Simulation summary

Q: What does PBEsol give for PdYGe2(110) surface [P21/m] (8.6 Å slab)?
A: The vacuum work function is 4.06 eV.

Q: What does HSE06 give for Al5Cu4Co(100) surface [C2/m] (10.0 Å slab)?
A: The vacuum work function is 4.05 eV.

Task: estimate the HSE06 result for FeTaB4(11-20) surface [P6/mmm] (7.7 Å slab) (remark: doubtful: the cells may be in different spin or electronic states, so their differences needn't come from the stated change).
Answer: vacuum work function 4.63 eV

Q: What does HSE06 give for the (10-10) surface of SrAgCu2Sb2 [P-3m1] (15.2 Å film) (remark: doubtful)?
A: The vacuum work function is 4.55 eV.

Q: What does PBEsol give for the (110) surface of PtNi2CuAl2 [P4mm] (4.1 Å film)?
A: The vacuum work function is 4.95 eV.

Task: estimate the HSE06 result for IrGe4(001) surface [Ccce] (5.7 Å slab).
Answer: vacuum work function 4.22 eV

Task: estimate the r2SCAN result for a thin film exposing the (001) face of InRh2Ta2 (roughly 8 angstroms thick, using the ordered phase's crystallographic axes, outermost tantalum atoms replaced by niobium).
Answer: vacuum work function 4.37 eV

Q: What does vdW-DF-C09 give for a two-dimensional crystal of SnTaSe4 [C2/m] (3-layer-thick film) (remark: doubtful)?
A: The vacuum work function is 5.44 eV.

Task: estimate the PBEsol result for AmOCl(100) surface [P4/nmm] (5.9 Å slab) (remark: doubtful).
Answer: vacuum work function 4.01 eV

Q: What does PBEsol give for IrMnTaTi(110) surface [F-43m] (8.7 Å slab)?
A: The vacuum work function is 4.65 eV.

Task: estimate the r2SCAN result for the (110) surface of Sc5CuZn4 [P4/mmm] (9.3 Å film).
Answer: vacuum work function 3.80 eV

Q: What does r²SCAN+D3(BJ) give for the (10-10) surface of BaIrO3 [P63mc] (9.9 Å film)?
A: The vacuum work function is 2.93 eV.